Within DD-PBE0 on HSE06 geometries, S on Si's site next to interstitial O in diamond cubic Si (space group Fd-3m) (charge +1, spin 1/2, about C1 symmetry, nucleus: Si with 4 Si at 2.35 to 2.36 Å, 3.65 Å from the atom with the most spin) (remark: the isotropic part lacks core polarization) is found to have a ²⁹Si Fermi contact term of -29.6 MHz and a b(²⁹Si) (A∥ = a + 2b) of -2.16 MHz.